[PET-OMat-S (machine-learned potential)] wurtzite GaSb (P63mc): bulk modulus = 44 GPa; vs experimental value: GaSb (zincblende, F-43m): bulk modulus = 56.3 GPa